Computed values

| crystal | space group | functional | result |
|---|---|---|---|
| CsRbPuO3 | C2/c | DFT-r2SCAN | minimum Pu–O interatomic distance 2.06 Å; minimum Cs–O interatomic distance 2.84 Å; minimum Rb–O interatomic distance 3.08 Å |
| Se2Br | C2/m | r2SCAN+rVV10 | nearest-neighbour spacing d(Se–Se) 2.44 Å; minimum Se–Br interatomic distance 2.73 Å |
| Ca2HfTaAs4 | P2/m | DFT-r2SCAN | minimum Ta–As interatomic distance 2.66 Å; minimum Hf–As interatomic distance 2.71 Å; minimum Ca–As interatomic distance 2.89 Å |
| Ca2CdO2Cl2 | C2/m | DFT-r2SCAN | minimum Cd–O interatomic distance 2.05 Å; minimum Ca–O interatomic distance 2.25 Å; minimum Ca–Cl interatomic distance 2.90 Å |